First-principles data

[SCAN] rocksalt InP in Fm-3m: density of states within about 0.2 eV of the Fermi level = 0.507 states/eV per atom, mean Fermi velocity = 7.272 10⁵ m/s
[LDA] BaHgBiH in P4/nmm: density of states within about 0.2 eV of the Fermi level = 0.172 states/eV per atom, shear modulus (Hill average) = 26.37 GPa, Young's modulus (Hill average) = 67.19 GPa, elastic constant C11 = 89.49 GPa, elastic constant C12 = 26.73 GPa, elastic constant C13 = 35.41 GPa
[MS-B86bl] Hf2PdAg3 in P4mm: density of states within about 0.2 eV of the Fermi level = 0.441 states/eV per atom
[r2SCAN-L] TaNbAsP in Pmm2, (001) in-plane biaxial strain of -3%, no out-of-plane cell relaxation: density of states within about 0.2 eV of the Fermi level = 0.119 states/eV per atom, energy relative to the unstrained cell = 48.32 meV/atom, mean in-plane stress, positive in tension = -16.11 GPa
[LDA] Ca2InGaP2 in P4mm, P = 3 GPa: density of states within about 0.2 eV of the Fermi level = 0.267 states/eV per atom
[r²SCAN] La2CdAl7 in P4mm (remark: doubtful: the average over energy may be far from the value at the Fermi level itself, and can even change the other way): density of states within about 0.2 eV of the Fermi level = 0.402 states/eV per atom
[PBEsol] Ba2Sb in I4/mmm: density of states within about 0.2 eV of the Fermi level = 0.725 states/eV per atom
[PBEsol] BaIr2Ni in R-3m: density of states within about 0.2 eV of the Fermi level = 0.808 states/eV per atom, mean Fermi velocity = 1.298 10⁵ m/s, shear modulus (Hill average) = 43.81 GPa, Young's modulus (Hill average) = 116.1 GPa, elastic constant C11 = 314.4 GPa, elastic constant C12 = 118.3 GPa
[WC] NbIr3 in P6_3/mmc: density of states within about 0.2 eV of the Fermi level = 0.356 states/eV per atom
[r²SCAN] FePt2Ni in P4/mmm: density of states within about 0.2 eV of the Fermi level = 0.588 states/eV per atom, mean Fermi velocity = 4.276 10⁵ m/s, spin polarisation near the Fermi level = -52.14 %, largest spin moment on one atom = 3.505 μB
[AM05] HfTiN2 in Pmmn: density of states within about 0.2 eV of the Fermi level = 0.362 states/eV per atom
[LDA] W2TaSi2C5 in P3m1: density of states within about 0.2 eV of the Fermi level = 0.323 states/eV per atom
[HSE06] Nb4MoN5 in Amm2: density of states within about 0.2 eV of the Fermi level = 0.227 states/eV per atom
[AM05] Mg3Ru2Ag in P4/mmm: density of states within about 0.2 eV of the Fermi level = 0.919 states/eV per atom, spin polarisation near the Fermi level = -7.50 %, largest spin moment on one atom = 0.627 μB
[r²SCAN] BaPtCuGe2 in I-4m2: density of states within about 0.2 eV of the Fermi level = 0.512 states/eV per atom
[LDA] NbMo5 in Cmmm, at the lattice parameters of VMo5: density of states within about 0.2 eV of the Fermi level = 0.527 states/eV per atom